Task: estimate the r2SCAN result for RuCuAl2 [No. 65].
Answer: calculated density 6.947 g cm⁻³, average nearest-neighbour interatomic distance 2.561 Å, lattice parameter a 5.746 Å, lattice parameter b 11.98 Å, c-axis length 3.037 Å and ⟨d⟩ from the Cu site to its 8 NNs 2.580 Å

Task: estimate the r2SCAN+rVV10 result for Ti4Se5Te3 [No. 156].
Answer: calculated density 5.512 g cm⁻³, average nearest-neighbour interatomic distance 2.643 Å, lattice parameter a 3.583 Å, c-axis length 26.26 Å and ⟨d⟩ from the Ti site to its 6 NNs 2.654 Å

Q: What does r2SCAN give for AlGeP [No. 160]?
A: The calculated density is 3.389 g cm⁻³, the average nearest-neighbour interatomic distance is 2.378 Å, the lattice parameter a is 3.910 Å, the c-axis length is 28.99 Å and the ⟨d⟩ from the Ge site to its 4 NNs is 2.421 Å.

Q: What does r2SCAN give for K2MgSiS4 [No. 121]?
A: The calculated density is 2.288 g cm⁻³, the average nearest-neighbour interatomic distance is 2.442 Å, the lattice parameter a is 7.717 Å, the c-axis length is 6.309 Å and the average distance between K and its 14 nearest neighbours is 3.454 Å.